Calculated properties

| Crystal | Method | Remark | d<sub>min</sub>(Ge-Ge) [Å] |
|---|---|---|---|
| Σ3 [1-10] (110)/(114) asymmetrical tilt grain boundary in diamond-structure germanium | r2SCAN | may depend on the cell's size | 2.40 |